compound; symmetry; case; functional; remark; result
gaseous zirconium tetrafluoride (ZrF4); -; Zr atom (bonded to 4 F), isolated molecule; PBEsol ΔSCF on r2SCAN+rVV10 geometries; "its lab check passed, but lacked some of these elements; its calibration, in a metal, may not carry over; less sure for a transition metal in a compound"; Zr 3d5/2 BE (vs. E_vac, one-point calibration to experiment) 190.30 eV
β-Si3N4(0001) terminated with 6.0 NH2 and 6.0 NH groups per nm²; -; reaction N-H* + SiMe3Cl → N-SiMe2Cl* + CH4 (first ligand exchange), cell cross-section 1.50 nm² parallel to the surface; transition-state theory on ωB97M-V//r2SCAN+rVV10; "r2SCAN+rVV10 missed its lab check on barriers; a higher saddle may lie on the way"; "log10 of the reaction rate per free site in s⁻¹ from the gas at 1 Torr and 100 °C -25.8; log10 of the reaction rate per free site in s⁻¹ from the gas at 1 Torr and 200 °C -20.5; log10 of the reaction rate per free site in s⁻¹ from the gas at 1 Torr and 300 °C -17.0; log10 of the reaction rate per free site in s⁻¹ from the gas at 1 Torr and 400 °C -14.5; lg(k/s⁻¹), adsorbed state → TS, at 100 °C -19.8; lg(k/s⁻¹), adsorbed state → TS, at 200 °C -13.3"
Si–Si bond-breaking reaction in H2O solution between HF and an edge SiH2-Si unit of the H-saturated Si10 cage representing a silicon (100) facet; -; 3 additional explicit water molecules, 1 M etchant, direct pathway without adduct formation; ωB97M-V/SMD//B3LYP-D4; this method missed its lab check; "G(reactant complex) − G(separated reactants) at 25 °C 26.7 kJ/mol; relative free energy of the TS (Si-F formation, Si-Si cleavage and 3 H transfers, separated reactants = 0, 25 °C) 108.4 kJ/mol; relative Gibbs energy of the post-reaction complex (25 °C, separated reactants as zero) -29.7 kJ/mol"
diamond (carbon); -; Cu substitutional, charge-state-specific ground-state geometry; DD-r2SCAN; -; "acceptor ionization energy (0/-) 2.88 eV; pressure coefficient of the (0/-1) charge transition level with respect to the valence band edge 2 meV/GPa; rate of change with pressure of EC − ET for the (0/-1) level 3 meV/GPa"
the aqueous oxidation of the Si-Ge bond of SiH(GeH3)(SiH3)-GeH3 (a cluster model of SiGe) by HO2⁻; -; 3 further explicit waters, etchant at 1 mol/L, multistep oxidation; PBE0-D3(BJ)/SMD//B3LYP-D4; "this method missed its lab check; the change with temperature is unreliable; ωB97M-V's barriers for Ge and SiGe are far above those from measured etch rates"; base-10 logarithm of the per-bond Eyring rate in s⁻¹ at 80 °C and an etchant concentration of 1 mol L⁻¹ 4.5
an O vacancy near the interface of amorphous SiO2 on amorphous InGaZnO4 (model 2); -; 0.5 Å into the amorphous InGaZnO4 from interface 2, at a site bonded to 2 In + 1 Si; TASK; "one site in one model; a metastable level in HSE06; the same calculation in HSE06 missed its lab check"; thermodynamic charge-state transition energy (+1/0) measured from the valence band top of amorphous InGaZnO4 1.01 eV
melt-quenched amorphous InGaZnO4 (quench rate 270 K/ps); -; "In atom (bonded to 6 O; 3.22 Å from the defect) at an O vacancy holding one H (charge -1; as H on metal; the missing O was bonded to 1 In, 1 Ga and 1 Zn; nearest metals Zn at 1.5 Å, Ga at 2.0 Å, In at 2.8 Å, In at 3.2 Å and Ga at 3.3 Å)"; r²SCAN; "such values missed their lab check, which had only other elements; a learned potential made the glass; it may ionize in a larger cell; metals trap two of the electrons, and in HSE06 such forms are almost never as stable as charge +1"; "C_Q(¹¹⁵In) 168 MHz; EFG asymmetry parameter η 0.08"
cation-codoped polar orthorhombic ZrO2 containing Y (3.12% of cation sites) and Nb (3.12% of cation sites); -; zero pressure, one Zr30YNbO64 SQS; HSE06; not checked against measurements; "lattice constant a 5.274 Å; b-axis lattice parameter 5.061 Å; lattice constant c 5.088 Å"
polar orthorhombic Hf0.5Zr0.5O2 (space group 29) with cation-site Sb at 6.25% and compensating O vacancies on 1.56% of the O sublattice; -; all stresses relaxed to zero, one SQS model Hf15Zr15Sb2O63, homogeneous (not domain-wall) switching with polar and spacer layers swapped; HSE06 on r2SCAN+rVV10 geometries; another path to the same state is lower; calculated band gap (at the transition state) 3.17 eV
the reaction SiH2N(CH3)2* → N(CH3)2* + SiH2* on Mo(111); -; -; harmonic transition-state theory on r2SCAN+rVV10//rev-vdW-DF2; the same calculation in rev-vdW-DF2 missed its lab check on barriers; "log10(k1/s⁻¹), forward step, T = 200 °C 6.6; log10(k1/s⁻¹), forward step, T = 300 °C 7.9; log10(k1/s⁻¹), forward step, T = 400 °C 8.8; log10 of the reverse reaction rate per site in s⁻¹ at unit coverages and 300 °C 5.4"
ZnO(10-10) (wurtzite, clean surface); -; "surface Zn atom (bonded to O, and to 2 N of the adsorbate; 1.5 Å above the adsorbate-free surface's top heavy atom) beside the adsorbed product of the step Hf(NMe2)3* → Hf(NMe2)2* + NMe2* (earlier: Hf(NMe2)4 dissociates at its bond to NMe2), areal coverage of 0.75 per square nanometer"; r2SCAN ΔSCF on r2SCAN+rVV10 geometries; "its lab check passed, but had no case like this; the product may have lower forms"; "zinc 2p3/2 core-electron binding energy shift (ΔCEBE) from the same level in the substrate 1.41 eV; initial-state component of the Zn 2p3/2 binding energy shift with respect to the substrate line 1.65 eV; relaxation contribution to the Zn 2p3/2 chemical shift with respect to the substrate peak -0.24 eV"
(01-12)-oriented InF3 surface; -; ligand transfer F* + Hacac → acac* + HF, which hands acac to a top In atom (originally bonded to 6 F), simulation cell with a 1.17 nm² cross-section parallel to the surface; ωB97M-V//r2SCAN+rVV10; not checked against measurements; "binding energy of the reactant on the surface before reaction (negative if bound) -1.19 eV; ΔE from separated reactants to adsorbed products, prior to desorption -0.76 eV; reaction energy with the surface in its lowest-energy configuration found, separated reactants to separated products -0.48 eV"
polar orthorhombic ZrO2 (space group 29) with cation-site Gd at 6.25% and compensating O vacancies on 1.56% of the O sublattice; -; (001) film, 0% biaxial strain, Zr30Gd2O63 SQS cell, homogeneous polarization switching with polar and spacer layers interchanged; PBEsol; not checked against measurements; "energy barrier to polarisation reversal, ΔEb 23.1 meV per formula unit; energy of the switched state relative to the initial state, with the dopant sites unchanged 7.0 meV per formula unit; ferroelectric polarization Ps along c, half of the total reversal 2P_s 47.7 μC cm⁻²"
a single Cu adatom on one layer of pseudomorphic Co on Ru(0001); -; -; r2SCAN+rVV10; "this method missed its lab check on metal adatoms; a lower site may have been missed; the added element's arrangement is assumed"; atomic adsorption energy with respect to the isolated atom (negative means binding) -3.479 eV
HZO (HfZrO4); P21; W replacing Zr, alloy with an ordered atomic arrangement; DD-RSH-CAM; "spin-orbit coupling matters here, and is left out; less sure for a partly filled d or f shell"; "(-/3-) thermodynamic transition level above the valence band edge 5.91 eV; (-/3-) thermodynamic transition level below the conduction band edge 0.83 eV"
second intermediate in the aqueous cleavage of the Si-O bond of Si(OH)2F-OSiH3 (a cluster model of SiO2) by HF with H3PO4; -; "3 further explicit waters, etchant at 1 mol/L, its parts already together, associative path; at this point: adduct"; ωB97M-V/SMD//B3LYP-D4; -; "Wiberg bond order between the central Si and the leaving O 0.38; partial charge on the central Si from IAO population analysis 1.98 e; leaving O atom charge (IAO) -0.85 e"
free-standing (111) slab of monoclinic (P21/c) ZrO2 with 3 cation layers; -; H2O coverage of 4 per 49 Å² on each side; r2SCAN+rVV10; not checked against measurements; "average metal–OH bond length of surface μ_2-OH 2.17 Å; avg. OH Bader charge (at the surface, bound to 2 cations) -0.70 e; average metal–H2O bond length of surface μ_1-H2O 2.40 Å; mean net Bader charge of H2O attached to 1 cation at the surface 0.01 e"
amorphous In-Zn oxide (In:Zn = 1:3); -; "metal with a share of the trapped electrons at an O vacancy holding one H (charge -1; with two electrons trapped on metals)"; HSE06 ΔSCF on r2SCAN geometries; "not checked against measurements; a learned potential made the glass; without the cell's charged background, about 0.2 eV higher per unit of positive charge; most sites may ionize in a larger cell; some sites include a lasting rearrangement of the glass; most sites are probably less stable than at charge +1"; "average In 3d binding energy shift for 5 sites occupied by In, with respect to the In average in the defect-free film -0.48 eV; ΔEB(In 3d) relative to the In average in the defect-free film (minimum of 5 In sites) -0.83 eV; highest In 3d core-level shift among 5 In sites, relative to the mean In 3d binding energy of the defect-free film -0.12 eV; average Zn 2p binding energy shift for 10 sites occupied by Zn, with respect to the Zn average in the defect-free film 0.04 eV; ΔEB(Zn 2p) relative to the Zn average in the defect-free film (minimum of 10 Zn sites) -0.44 eV; highest Zn 2p core-level shift among 10 Zn sites, relative to the mean Zn 2p binding energy of the defect-free film 0.47 eV"
MoOI3* → MoI3* + O* on the Si-terminated tetragonal MoSi2(112) surface; -; -; RPBE//rev-vdW-DF2; "the saddle has no imaginary mode on a rigid slab; further bonds break past the saddle"; activation energy from the adsorbed reactant 0.07 eV
polar orthorhombic ZrO2 (space group 29) with cation-site Nd at 6.25% and compensating O vacancies on 1.56% of the O sublattice; -; film orientation (111), biaxial strain 0%, alloy model: one Zr30Nd2O63 SQS, domain state: single, tensor axes: 1 = long axis, 3 = P direction from the fluorite reference; r2SCAN+rVV10; -; "clamped-ion piezoelectric stress constant e33 0.61 C m⁻²; ionic contribution to the piezoelectric coefficient e33 -2.28 C m⁻²; elastic stiffness coefficient C33, clamped-ion contribution 411 GPa"
OH-terminated SiO2(101) (α-cristobalite, single silanols, 4.9 OH nm⁻²); -; "etch step (*O)GeF3 + HCl(g) → *OH + GeClF3(g) (HCl breaking the last Ge-O back bond; once the site has reacted with 2 HF; Ge in place of the reacting Si atom; the site also has a dative bond to *OH), computational cell spanning 1.63 nm² in the surface plane"; r2SCAN+rVV10; -; outward dipole difference per cell, μ_final − μ_initial, between the surfaces after and before the step, with any gaseous product desorbed 0.05 e Å
gas-phase dissociative electron attachment e⁻ + Zn(OEt)2 → Zn(OEt)⁻ + OEt; -; -; ωB97M-V//ωB97X-D3(BJ); "not checked against measurements; a structure keeps a stray imaginary mode"; thermochemical threshold Eth(0 K) 1.80 eV
wurtzite Al0.67Sc0.33N containing 8.33 at.% boron relative to total cations; -; (0001) film, +3% epitaxial strain, one Al28Sc16B4N48 SQS supercell, single-domain state; r2SCAN+rVV10; -; elastic stiffness coefficient C33, clamped-ion contribution 344 GPa
tmeda adsorbed on Ni/Si-terminated NiSi(010) (axes b < a < c); -; tmeda: tetramethylethylenediamine; detailed balance with unit sticking on optB88-vdW//rev-vdW-DF2; the same calculation in rev-vdW-DF2 missed its lab check on binding energies; "log10 of the desorption rate constant in s⁻¹ at 200 °C 3.7; log10 of the desorption rate constant in s⁻¹ at 300 °C 6.4; log10 of the desorption rate constant in s⁻¹ at 400 °C 8.2"
a shorted capacitor of polar (Pca21) Hf0.5Zr0.5O2 (001) between Mo(111) electrodes; -; 8 cation planes thick, ordered alloy, bcc Mo strained to fit the film, abrupt single-domain model, polarization counted from cubic fluorite; r2SCAN+rVV10; "not checked against measurements; the electrode is strained by up to 6.3%; an electrode reconstructed"; Ez in the film (+z along the out-of-plane polarization) 4.5 MV/cm
Co-doped Pbcn HfO2 (3.12 cat.% Co) with compensating O vacancies on 1.56% of O sites; -; zero pressure, one Hf31CoO63 SQS; LDA; not checked against measurements; energy referenced to the polar Pca21 structure 132.4 meV per formula unit
one Ag atom on free-standing pristine graphene, at 6% biaxial tension; -; -; HSE06+rVV10 on r2SCAN+rVV10 geometries; the same calculation in r2SCAN+rVV10 missed its lab check; "adsorption energy at the most stable site, relative to the isolated atom (positive = bound) 0.22 eV; transition-state energy relative to the isolated atom, for passage through the sheet 8.27 eV"
monoclinic hafnia; -; Co replacing Hf, charge -1, spin 2, about C1 symmetry, nucleus: Hf with 7 O at 2.04 to 2.26 Å, 3.81 Å from the atom with the most spin; PBEsol on HSE06 geometries; -; site spin magnetisation (Voronoi-cell integration) 0.012 electrons
AlZr; Cmcm; off-stoichiometric, +0.2 at.% Al; PBEsol + dilute-defect thermodynamics; the same calculation in r2SCAN missed its lab check on diffusion in compounds; "Ea,eff(V_Zr, ∥b, 300 °C), formation + migration 4.24 eV; Ea^eff (Al_i, b axis, 300 °C), formation + migration 3.46 eV; Ea^eff (Zr_i, b axis, 300 °C), formation + migration 5.00 eV"
amorphous phase of In-Ga-Zn-O with 1:1:4 cation stoichiometry; -; "11 O atoms (those within 4 Å of the defect) at interstitial H (charge -1; as H on metal; nearest metals Zn at 1.7 Å, Zn at 1.7 Å, In at 2.8 Å, Ga at 3.0 Å and Zn at 3.4 Å)"; r²SCAN; "not checked against measurements; a learned potential made the glass; usually not the lowest form at this charge; without the cell's charged background, about 0.2 eV higher per unit of positive charge"; average O 1s XPS binding-energy shift (initial-state approximation, referenced to the same atoms without the defect) -0.05 eV
Al_Hf–V_O pair at the 180° (100) DW in polar o-phase Hf0.5Zr0.5O2 (Pca2_1); -; with the tetragonal pattern reversed and the polar layers in register, cations ordered in planes that alternate along c, charge +1, defect at (0, 0, 0) and (-0.25, -0.25, -0.25) of the non-polar parent's cell, 3-fold O site, one defect per 51 Å² of wall, wall moving with oxygen crossing the cation plane; HSE06 on r2SCAN+rVV10 geometries; not checked against measurements; pristine-wall migration barrier for the same area of wall 0.106 eV
rutile-type TiO2; -; stress-free, space group P42/mnm, the ideal rutile cell's axes a ≤ b; r2SCAN+rVV10; "this method missed its lab check; undoped rutile TiO2 comes out much too soft"; "soft-mode frequency (E ∥ a) 110 cm-1; b-axis soft-mode frequency 110 cm-1; frequency of the soft mode polarized along c 106 cm-1; fractional soft-mode contribution to ε_ion along a 0.99; soft-mode share of the b-axis lattice permittivity 0.99; relative weight of the soft mode in the phonon part of the permittivity (E ∥ c) 1"